Calculated properties

With r2SCAN, we obtain for an O atom (bonded to 2 In and 2 Zn; 3.28 Å from the defect) at interstitial H (charge +1; as a hydroxyl; nearest metals Ga at 2.5 Å, In at 2.5 Å, In at 2.6 Å, Ga at 2.7 Å and In at 2.8 Å) in amorphous In-Ga-Zn oxide (In:Ga:Zn = 4:2:3) (remark: not checked against measurements; a learned potential made the glass; without the cell's charged background, about 0.2 eV higher per unit of positive charge; with the core hole its sign may differ) an initial-state O 1s binding-energy shift (relative to its element's mean in the defect-free film) of -0.44 eV and an initial-state O 1s binding-energy shift (relative to the same atom without the defect) of 0.09 eV. Calculations on an O atom (bonded to 2 In and 1 Ga; 3.07 Å from the defect) at interstitial H (charge +1; as a hydroxyl; nearest metals Zn at 2.6 Å, In at 2.6 Å, In at 2.7 Å, Ga at 3.4 Å and Ga at 3.4 Å) in amorphous InGaZnO4 generated with a cooling rate of 270 K/ps with r2SCAN (remark: not checked against measurements; a learned potential made the glass; without the cell's charged background, about 0.2 eV higher per unit of positive charge; with the core hole its sign may differ) yield an initial-state O 1s binding-energy shift (relative to its element's mean in the defect-free film) of 0.44 eV and an initial-state O 1s binding-energy shift (relative to the same atom without the defect) of -0.03 eV. With r2SCAN, we obtain for an O atom (bonded to 2 Ga and 1 Zn; 3.51 Å from the defect) at an O vacancy holding one H (charge +1; as H on metal; the missing O was bonded to 1 In, 1 Ga and 1 Zn; nearest metals Ga at 2.0 Å, Zn at 2.3 Å, In at 2.7 Å, Zn at 3.3 Å and Zn at 3.5 Å) in In-Ga-Zn oxide (amorphous, 1:3:6 metal atomic ratio) (remark: not checked against measurements; a learned potential made the glass; includes a lasting rearrangement of the glass; without the cell's charged background, about 0.2 eV higher per unit of positive charge; with the core hole its sign may differ) an initial-state O 1s binding-energy shift (relative to its element's mean in the defect-free film) of -0.27 eV and an initial-state O 1s binding-energy shift (relative to the same atom without the defect) of -0.03 eV. Calculations on an O atom (bonded to 1 In, 1 Ga and 2 Zn; 2.68 Å from the defect) at an O vacancy holding one H (charge -1; as H on metal; the missing O was bonded to 1 In and 2 Zn; nearest metals Zn at 1.6 Å, Zn at 1.9 Å, In at 2.0 Å, Zn at 3.0 Å and Zn at 3.1 Å) in In-Ga-Zn oxide (amorphous, 1:1:2 metal atomic ratio) with r2SCAN (remark: not checked against measurements; a learned potential made the glass; it may ionize in a larger cell; metals trap two of the electrons, and in HSE06 such forms are almost never as stable as charge +1; without the cell's charged background, about 0.2 eV higher per unit of positive charge; with the core hole its sign may differ) yield an initial-state O 1s binding-energy shift (relative to its element's mean in the defect-free film) of 0.07 eV and an initial-state O 1s binding-energy shift (relative to the same atom without the defect) of -0.08 eV. With r2SCAN, we obtain for an O atom (bonded to 3 Ga; 3.94 Å from the defect) at an O vacancy (charge 0; the missing O was bonded to 3 Ga; nearest metals Ga at 1.5 Å, Ga at 1.7 Å, Ga at 2.0 Å, Ga at 2.8 Å and Ga at 3.1 Å) in amorphous form of Ga2O3 (remark: not checked against measurements; a learned potential made the glass; with the core hole its sign may differ) an initial-state O 1s binding-energy shift (relative to its element's mean in the defect-free film) of -0.11 eV and an initial-state O 1s binding-energy shift (relative to the same atom without the defect) of 0.08 eV. Calculations on an O atom (neighbours Ga at 1.88 Å (which has 4 O), In at 2.10 Å (5 O), In at 2.11 Å (4 O); 2.62 Å from the defect) at an O vacancy (charge 0; the missing O was bonded to 4 In; nearest metals In at 1.7 Å, In at 1.9 Å, In at 2.4 Å, In at 2.7 Å and In at 3.5 Å) in amorphous In-Ga-Zn oxide (In:Ga:Zn = 4:1:1) with r2SCAN (remark: not checked against measurements; a learned potential made the glass; with the core hole its sign may differ) yield an initial-state O 1s binding-energy shift (relative to its element's mean in the defect-free film) of 0.61 eV and an initial-state O 1s binding-energy shift (relative to the same atom without the defect) of 0.65 eV. With r2SCAN, we obtain for an O atom (bonded to 1 In, 1 Ga and 2 Zn; 3.24 Å from the defect) at interstitial H (charge -1; as H on metal; nearest metals Zn at 1.7 Å, Zn at 1.8 Å, Zn at 1.9 Å, In at 3.3 Å and In at 3.3 Å) in In-Ga-Zn oxide (amorphous, 5:1:3 metal atomic ratio) (remark: not checked against measurements; a learned potential made the glass; usually not the lowest form at this charge; without the cell's charged background, about 0.2 eV higher per unit of positive charge; with the core hole its sign may differ) an initial-state O 1s binding-energy shift (relative to its element's mean in the defect-free film) of 0.49 eV and an initial-state O 1s binding-energy shift (relative to the same atom without the defect) of 0.08 eV. With r2SCAN, we obtain for an O atom (bonded to 3 In and 1 Zn; 3.90 Å from the defect) at interstitial H (charge +1; as a hydroxyl; nearest metals Zn at 2.5 Å, In at 2.6 Å, Zn at 2.6 Å, Zn at 2.6 Å and Zn at 2.6 Å) in amorphous In-Zn-O with In:Zn = 1:3 (remark: not checked against measurements; a learned potential made the glass; without the cell's charged background, about 0.2 eV higher per unit of positive charge; with the core hole its sign may differ) an initial-state O 1s binding-energy shift (relative to its element's mean in the defect-free film) of -0.29 eV and an initial-state O 1s binding-energy shift (relative to the same atom without the defect) of 0.07 eV. With r2SCAN, we obtain for an O atom (bonded to 1 In, 1 Ga and 2 Zn; 2.63 Å from the defect) at interstitial H (charge -1; as H on metal; nearest metals Zn at 1.7 Å, Zn at 1.7 Å, Zn at 2.4 Å, Zn at 3.1 Å and In at 3.1 Å) in In-Ga-Zn oxide (amorphous, 1:3:2 metal atomic ratio) (remark: not checked against measurements; a learned potential made the glass; usually not the lowest form at this charge; without the cell's charged background, about 0.2 eV higher per unit of positive charge; with the core hole its sign may differ) an initial-state O 1s binding-energy shift (relative to its element's mean in the defect-free film) of 0.08 eV and an initial-state O 1s binding-energy shift (relative to the same atom without the defect) of -0.07 eV. With r2SCAN, we obtain for an O atom (bonded to 2 In and 1 Ga; 3.59 Å from the defect) at interstitial H (charge -1; as H on metal; nearest metals In at 1.8 Å, In at 2.0 Å, Ga at 2.8 Å, In at 3.0 Å and In at 3.6 Å) in amorphous In-Ga-O with In:Ga = 1:2 (remark: not checked against measurements; a learned potential made the glass; usually not the lowest form at this charge; includes a lasting rearrangement of the glass; without the cell's charged background, about 0.2 eV higher per unit of positive charge; with the core hole its sign may differ) an initial-state O 1s binding-energy shift (relative to its element's mean in the defect-free film) of -0.46 eV and an initial-state O 1s binding-energy shift (relative to the same atom without the defect) of -0.08 eV. Calculations on an O atom (bonded to 2 In and 1 Ga; 3.37 Å from the defect) at an O vacancy holding two H (charge +2; as one H on metal and a hydroxyl; the missing O was bonded to 3 In; nearest metals In at 1.9 Å, In at 2.1 Å, In at 2.3 Å, In at 3.1 Å and Ga at 3.3 Å) in In-Ga-Zn oxide (amorphous, 2:1:1 metal atomic ratio) with r2SCAN (remark: not checked against measurements; a learned potential made the glass; without the cell's charged background, about 0.2 eV higher per unit of positive charge; with the core hole its sign may differ) yield an initial-state O 1s binding-energy shift (relative to its element's mean in the defect-free film) of -0.14 eV and an initial-state O 1s binding-energy shift (relative to the same atom without the defect) of 0.39 eV. Calculations on an O atom (bonded to 2 In and 2 Zn; to 1 In and 2 Zn without the defect; 3.14 Å from the defect) at an O vacancy (charge +2; the missing O was bonded to 2 In and 1 Ga; nearest metals In at 2.2 Å, Ga at 2.5 Å, Zn at 3.2 Å, Zn at 3.3 Å and In at 3.3 Å) in In-Ga-Zn oxide (amorphous, 5:1:6 metal atomic ratio) with r2SCAN (remark: not checked against measurements; a learned potential made the glass; includes a lasting rearrangement of the glass; without the cell's charged background, about 0.2 eV higher per unit of positive charge; with the core hole its sign may differ) yield an initial-state O 1s binding-energy shift (relative to its element's mean in the defect-free film) of 0.50 eV and an initial-state O 1s binding-energy shift (relative to the same atom without the defect) of 0.22 eV.